When MgGeO2 (P4mm, no. 99) (at 3 GPa) is calculated with rev-vdW-DF2, the change in volume is -9.367 %.